DFT results

When zinc-blende BAs (under uniaxial strain of -2% in the [001] direction) is calculated with WC, the ΔE vs. the undeformed cell is 4.426 meV/atom and the uniaxial tensile stress (negative in compression) is -4.902 GPa.